Simulation summary

Sr4AsP2 (I-42d) was studied in r²SCAN+rVV10, where its mean imaginary part of the interband dielectric function from 800 to 2500 nm equals 6.8.
Within DFT-r2SCAN, ZrNiIr (P63/mmc) is found to have an absorptive part of the interband relative permittivity at 3 eV of 18 and an absorptive part of the interband relative permittivity at 5 eV of 12.
tetragonal MoFe2Ni9 (P4/mmm) was studied in DFT-r2SCAN, where its reflectivity (450 nm) equals 65 %, its reflectivity (550 nm) equals 67 %, its reflectivity (633 nm) equals 69 % and its reflectivity (650 nm) equals 69 %.
Within DFT-r2SCAN, orthorhombic Sm3NiSi2 (Pnma) is found to have a resistivity × MFP, worst axis of 102 ×10⁻¹⁶ Ω m² and a current spin polarization of 8 %.
C32H32N2O3 (C2) was studied in r²SCAN+rVV10, where its energy above the convex hull equals 144 meV atom⁻¹, its cohesive energy equals 5.05 eV per atom and its D_calc equals 1.36 g/cm³.
Within DFT-r2SCAN, RbBaPaO4 (I4mm) is found to have a principal EFG component Vzz at the Rb site of -3.23 ×10²¹ V/m², an EFG asymmetry (Rb) of 0.00, a magnitude of e²qQ/h at the Rb site of 10.4 MHz, a maximum rubidium nuclear quadrupole resonance (NQR) frequency of 5.21 MHz, a principal EFG component Vzz at the Ba site of -10.8 ×10²¹ V/m² and an EFG asymmetry (Ba) of 0.00.
monoclinic AgPb2IBr4 (C2/m) was studied in r²SCAN+rVV10, where its conduction-band effective mass along b equals 0.36 m₀, its effective mass mn* for electrons 13° away from the c axis equals 0.47 m₀ and its effective mass of electrons at an angle of 13° to the normal of the (100) plane equals 1.8 m₀.
orthorhombic NbNi2Ir (Cmcm) was studied in DFT-r2SCAN, where its magnitude of e²qQ/h at the Ni site equals 5.24 MHz and its maximum nickel nuclear quadrupole resonance (NQR) frequency equals 3.01 MHz.
Within r²SCAN with spin–orbit coupling, orthorhombic Na2ScSbS4 (Imma) is found to have a magnitude of the valence-band spin splitting of 0.00 meV, a k-linear spin-splitting coefficient of the valence band of 0.00 eV Å, a conduction band spin-splitting energy of 0.00 meV and a SOC-induced spin-splitting parameter α (conduction band) of 0.00 eV Å.
Within DFT-r2SCAN, cubic LiNbFeSn (F-43m) is found to have a volume of 14.3 Å^3/atom.
tetragonal AgCoAsO4 (I-4) was studied in r²SCAN+U, where its electron effective mass mn* (density of states) equals 0.23 m₀, its effective density of states in the conduction band at 300 K equals 2.8e+18 per cm³, its energy separation to the next conduction band of the same spin equals 4.99 eV, its opposite-spin CB edge relative to the overall CB minimum equals 0.18 eV, its hole effective mass equals 4.7 m₀ and its hole density-of-states effective mass equals 5.5 m₀.
triclinic C6H14F4N2O2Zr (P-1) was studied in r²SCAN+rVV10 shifted to the HSE06 gap, where its n(0) equals 1.60, its ion-clamped dielectric constant equals 2.54, its optical constant n at 589 nm equals 1.61, its zero-frequency electronic birefringence Δn(0) equals 0.069, its birefringence at 589 nm equals 0.078 and its νd equals 50.
Within r²SCAN shifted to the HSE06 gap, orthorhombic PtSiS (Pbca) is found to have a calculated optical absorption onset relative to Eg of 0.27 eV, a direct absorption onset at α = 10 μm⁻¹ of 2.32 eV, an absorption coefficient at 589 nm from direct transitions of 1.7 per μm and a maximum theoretical PV efficiency for a 0.5-micrometer-thick absorber (direct absorption only) of 18.2 %.
monoclinic Sr2Pt2GaSn3 (Cm) was studied in DFT-r2SCAN, where its absorptive part of the interband relative permittivity at 0.5 eV equals 44, its absorptive part of the interband relative permittivity at 0.75 eV equals 34, its absorptive part of the interband relative permittivity at 1 eV equals 25, its absorptive part of the interband relative permittivity at 1.25 eV equals 19, its absorptive part of the interband relative permittivity at 1.5 eV equals 15 and its absorptive part of the interband relative permittivity at 2 eV equals 14.
Within DFT-r2SCAN, tetragonal SrCa5Mg4 (P4/mmm) is found to have a principal EFG component Vzz at the Sr site of -1.56 ×10²¹ V/m², an EFG asymmetry (Sr) of 0.00, a magnitude of e²qQ/h at the Sr site of 11.5 MHz and a maximum strontium nuclear quadrupole resonance (NQR) frequency of 1.92 MHz.
monoclinic Cs2YPuSe4 (P2/m) was studied in r²SCAN+rVV10, where its modulus of the Pu atomic spin moment with SO coupling equals 4.64 μ_B and its total spin magnetization with SOC equals 4.85 μB per formula unit.